First-principles data

Crystal	Symmetry	Method	Shortest distance between magnesium and a neighbouring atom [Å]
MgSb2 (magnesium antimonide)	P21/m	PBEsol	2.921